Simulation summary

Crystal	Theory	Remark	Adatom–Rh bond length (shortest) at the most stable site [Å]	Height above the topmost atom of the clean surface at the most stable adsorption site [Å]	net Bader charge at the lowest-energy adsorption site [e]	Absolute Hirshfeld spin moment of the adatom at its most stable site [μB]
single Rh adatom on 0.25 ML I/Rh(111)	GGA-PBEsol	the added element's arrangement is assumed	2.57	-0.04	-0.06	0.00